First-principles data

SiClF₃ adsorbed at the (011) face of IrSi with Si termination (axis convention b < a < c) / rev-vdW-DF2 (remark: this method missed its lab check) / surface binding energy of the adsorbate, Eb (negative if bound): -0.31 eV / formation energy relative to HF(g), SiH₄(g), HCl(g) and H₂(g): -4.95 eV
Ir(CH₂CCH₂)(CO)₃_ads on iridium (211) / optB88-vdW//rev-vdW-DF2 (remark: the same calculation in rev-vdW-DF2 missed its lab check; some starts fell apart, so it may be short-lived) / formation energy relative to Ir(s), CH₄(g), H₂O(g) and H₂(g): 5.16 eV
one Au atom on substrate-free monolayer 1H-MoTe₂ with an isolated O_Te point defect in the top Te sublayer, adsorbed state for incidence from below / r2SCAN+rVV10 (remark: this method missed its lab check) / atom height above the monolayer mid-plane: -3.77 Å
amorphous Ga-Zn oxide (Ga:Zn = 1:5), O atom (bonded to 3 Zn; 2.10 Å from the defect) at interstitial H (charge -1; as a hydroxyl; nearest metals Zn at 2.5 Å, Zn at 2.6 Å, Zn at 2.7 Å, Zn at 3.0 Å and Zn at 3.0 Å) / r2SCAN (remark: such values missed their lab check; a learned potential made the glass; it may ionize in a larger cell; metals trap two of the electrons, and in HSE06 such forms are almost never as stable as charge +1) / ¹⁷O quadrupolar coupling constant C_Q: 1.92 MHz / asymmetry ηQ of the quadrupole coupling tensor: 0.68
a-Al₂O₃ with a surface OH coverage of 7.2 per nm², reaction Mo(CO)6 → Mo(CO)5* + CO at a full inhibitor layer of 2,2,6,6-tetramethyl-3,5-heptanedione (enol) (bound by Hthd + OH* → C11H19O2* + H2O; 1.8 per nm²), less one molecule per cell,, surface cell area 1.11 nm², p = 10 Pa / transition-state theory on ωB97M-V//r2SCAN+rVV10 (remark: not checked against measurements; one patch of a glass that a learned potential made; the slab has a lower form; with estimated vibrations) / log10 of the site-normalized net reaction rate in s⁻¹ at 150 °C, with competing channels neglected: -6.7 / log10 of the site-normalized net reaction rate in s⁻¹ at 250 °C, with competing channels neglected: -5.5 / log10 of the site-normalized net reaction rate in s⁻¹ at 350 °C, with competing channels neglected: -4.8
diamond cubic Si, As-C pair (As_Si–C_Si), energetically preferred configuration in each charge state / r2SCAN / relaxation volume in charge state -1 with the Fermi level at the valence band maximum: -16.5 Å3 / V_rel (q = -1, EF = CBM): -13.6 Å3 / formation energy shift per percent of tensile biaxial (001) strain, q = -1, at EF = EV: 126 meV/% / strain derivative of the defect formation energy for uniaxial stress along [110] (tensile strain positive), charge state -1, EF at the VBM, minimum over defect orientations: -14 meV/% / max ∂E_form/∂ε for [110] uniaxial stress, tension positive, maximum taken over orientations, charge state q = -1, εF = VBM: 132 meV/%
gas-phase oxidative addition RhCp + CH4 → RhH(CH3)Cp / ωB97X-D3(BJ) / Hirshfeld partial charge on the Rh atom of the first reactant: 0.23 e / length of the reacting C–H bond in the second reactant: 1.10 Å / Mayer bond order of the reacting C-H bond in the second reactant: 1.00 / C Hirshfeld charge (reactant 2): -0.17 e
ferroelectric LiNbO₃ (space group R3c, #161), B at an interstitial site / r2SCAN (remark: a lower state may be missing) / unpaired electron number in the q = +3 state: 0.0 / unpaired electron number in the q = +2 state: 1 / unpaired electron number in the q = +1 state: 0.0 / unpaired electron number in the q = -1 state: 0.0
Pt5Bi8I3 (space group C2/m), r2SCAN structure, axes b < c < a / HSE06 + Boltzmann transport with a constant relaxation time (remark: the same calculation in r2SCAN missed its lab check on Hall coefficients for a constant mean free path; without dispersion, so weakly bound layers or chains may lie too far apart; so anisotropic that a polycrystal's value can lie far from the mean) / direction-averaged ordinary low-field Hall coefficient RH at 295 K (negative for electrons): 9.01 ×10⁻¹⁰ m³/C
bare WC(0001), ending in W, reaction SiMe3(NMe2) → C5H14NSi* + H* (by C-H scission; SiMe3(NMe2) = (dimethylamino)trimethylsilane), 0.88 nm² of surface per supercell / rev-vdW-DF2//r2SCAN+rVV10 (remark: r2SCAN+rVV10 missed its lab check on barriers; a lower, reacted state exists) / activation barrier relative to the adsorbed state: 0.30 eV
amorphous In2O3, In atom (bonded to 5 O; 3.37 Å from the defect) at interstitial H (charge -1; as H on metal; nearest metals In at 1.8 Å, In at 2.2 Å, In at 2.8 Å, In at 3.4 Å and In at 3.5 Å) / r2SCAN (remark: not checked against measurements; a learned potential made the glass; usually not the lowest form at this charge; without the cell's charged background, about 0.2 eV higher per unit of positive charge; with the core hole its sign may differ) / initial-state contribution to the In 1s binding energy shift from the average over In atoms in the defect-free film: -0.37 eV / In 1s BE shift (initial state only, same atom, defective minus pristine): -0.08 eV
amorphous Si3N4 with 4.3 NH2 and 4.3 NH per nm², reaction N-H* + MoOF4 → N-MoOF3* + HF at a full inhibitor layer of acetic acid (bound by AcOH + NH2* → C2H3O2* + NH3; 4.3 per nm²), less one molecule per cell,, 1.16 nm² cell / HSE06-D3(BJ)//r2SCAN+rVV10 (remark: not checked against measurements; its edge-sharing tetrahedra may be unusually reactive; one patch of a glass that a learned potential made; the slab has a lower form) / TS energy relative to separated reactants: -0.10 eV / activation barrier relative to the adsorbed state: 1.09 eV / transition-state destabilization by the inhibitor (positive if raised), inhibited minus uninhibited surface at their respective best sites: 0.75 eV / ΔE_rxn (separated reactants → adsorbed products): -0.90 eV / overall reaction energy, separated reactants to separated products: -0.37 eV
slab of Ge(110) whose top-layer atoms are each capped with one H, etch step (*Ge)(*GeH)2GeF + HF(g) + H2O(g) → (*Ge)(*GeH)GeF2 + *GeH2 + H2O(g) (HF breaking the Ge-Ge chain bond, with H2O as the proton's relay), simulation box with 1.36 nm² in-plane area / rev-vdW-DF2//r2SCAN+rVV10 (remark: r2SCAN+rVV10 missed its lab check on barriers) / Ea (from the adsorbed state): 2.14 eV / barrier height relative to the separated reactants: 1.23 eV / reverse barrier from the adsorbed products: 0.98 eV
Au2PbP2 (space group Cmcm), r2SCAN structure, axes a < c < b / LAK / ρ₀λ product along a (constant mean free path approximation): 12.8 ×10⁻¹⁶ Ω m² / ρ₀λ product along b (constant mean free path approximation): 19.0 ×10⁻¹⁶ Ω m² / ρλ along the c axis at constant λ: 16.6 ×10⁻¹⁶ Ω m² / resistivity-mean free path product ρλ in the constant-λ approximation (from the orientationally averaged conductivity): 15.7 ×10⁻¹⁶ Ω m²
cubic Pd (space group Fm-3m, #225), one sulfur atom captured by a single vacancy, S adjacent to 8 Pd / RPBE on rescaled r2SCAN geometries (remark: not checked against measurements; run without spin, though r2SCAN would give the crystal moments) / ZPE-uncorrected E_bind(S_i–vacancy) with attraction taken as positive: 1.09 eV / vacancy trap binding energy for the sulfur interstitial (attraction positive, r2SCAN ZPVE included): 1.13 eV
bare TiN(100), surface Ti atom (bonded to 5 N, and to C of the adsorbate; 0.1 Å below the adsorbate-free surface's top heavy atom) beside intact adsorbed AlMe2Cl, coverage 0.86 per nm² / RPBE ΔSCF on r2SCAN+rVV10 geometries (remark: its lab check passed, but had no case like this; its calibration, in a metal, may not carry over) / EB(Ti 2p3/2) (EF = 0, calibrated to one experimental line): 454.79 eV
cyclo[CH(CH₂CH₃)CH₂CH₂CH₂CH₂CH₂]* → cyclo[C(CH₂CH₃)CH₂CH₂CH₂CH₂CH₂]* + H* on Ru(10-15) / r2SCAN+rVV10//rev-vdW-DF2 (remark: the same calculation in rev-vdW-DF2 missed its lab check) / activation barrier relative to the adsorbed reactant: 0.64 eV / apparent activation energy relative to the gas-phase reactant: -0.84 eV
gaseous BBr / PBE0-D3(BJ) / R(B-Br), central atom-ligand: 1.889 Å / IAO partial charge of the central B atom: -0.08 e / net Bader charge on the B center: 0.66 e
Sb single atom on freestanding graphene with a one-hexagon pore whose 6 edge atoms are singly passivated by F, as adsorbed, periodic sheet model with 72 atoms / r2SCAN+rVV10 / work function on the side with the atom: 4.39 eV
surface reaction Rh(CH₃CH(CH₂)CH₃)Cl₂(ads) + H(ads) → RhCl₂(ads) + CH₃CH(CH₃)CH₃(ads) on Al/Rh-terminated RhAl(110) / harmonic transition-state theory on r2SCAN+rVV10//rev-vdW-DF2 (remark: the same calculation in rev-vdW-DF2 missed its lab check on barriers) / log10 of the forward reaction rate per site in s⁻¹ at unit coverages and 200 °C: 5.3 / log10 of the forward reaction rate per site in s⁻¹ at unit coverages and 300 °C: 6.7 / log10 of the forward reaction rate per site in s⁻¹ at unit coverages and 400 °C: 7.8 / log₁₀(k_−1/s⁻¹), reverse step, per site with θ = 1 for each reacting adsorbate, T = 300 °C: 2.1
monoclinic HfZrO₄ (space group Pc, #7), substitutional Ga on the Hf site, μ_tot(q = 0) = 1 μB, μ_tot(q = -1) = 0 μB / HSE06 (remark: the same atoms are lower as another defect; such values missed their lab check) / effective phonon energy ħΩ in charge state 0, along the 0/-1 configuration coordinate: 28 meV / Franck–Condon energy EFC in final charge state -1, from the ground-state geometry of initial charge state 0: 1.40 eV / Huang–Rhys factor in charge state -1, starting from the geometry of charge state 0: 38 / effective phonon energy ħΩ in charge state -1, along the 0/-1 configuration coordinate: 32 meV / 0 K emission peak width (FWHM) for capture of a CBM electron by the 0 charge state: 0.56 eV
TiN(001)/m-ZrO₂(010)/TiN(001) stack, O atom (bonded to 4 Zr at 2.12 to 2.55 Å; 4.2 Å into the monoclinic ZrO2(010) from the electrode's outer plane) in a stack / r2SCAN (remark: one small model of the interface; the stack has a lower, rebuilt form; the stack's own moments are left out) / O Bader charge (ground state): -1.38 e
hydroxylated (101) surface of α-cristobalite SiO₂, 4.9 OH nm⁻², all single silanols, reaction O-WF5* + NH3 → O-WF4(NH2)* + HF (co-reactant's ligand exchange; following O-H* + WF6 → O-WF5* + HF; the grafted W is bonded to one O of the surface), slab model with a 1.63 nm² lateral cell / ωB97M-V//r2SCAN+rVV10 (remark: not checked against measurements) / reactant adsorption energy (negative if bound): -0.81 eV / overall reaction energy at the best site found, separated reactants to separated products: 0.27 eV
H at the Ru/TiN coincidence phase boundary, (0001) plane of Ru against the Ti-terminated (111) plane of TiN, one impurity atom per 1.01 nm², near-coincidence match of 16:13 surface cells, in-plane rotation 13.9°, misfit accommodated by straining TiN 0.3% and 0.3% / r2SCAN (remark: not checked against measurements; an idealized interface, with no sites tried inside the TiN) / energy change on moving the solute from an interstitial site in bulk Ru to the most stable segregation site: -0.52 eV